With r²SCAN+U, we obtain for Al₄V₂O₉ (P-3c1) a surface oxygen vacancy formation energy of 4.74 eV.